Simulation summary

r²SCAN with spin-orbit coupling predicts that KNaSrHgSbAs (Pmc21) has a spin splitting at the conduction edge in r2SCAN of 16 meV, a linear coefficient of the conduction edge's spin splitting in r2SCAN of 1.14 eV Å, a share of Rashba's pattern in the conduction edge's spins in r2SCAN of 88 %, a share of the conduction edge's spins on one axis in r2SCAN of 82 %, an overall share of the conduction edge's spins on one axis in r2SCAN of 82 % and a valley splitting of the valence edge in r2SCAN of 0.000 meV.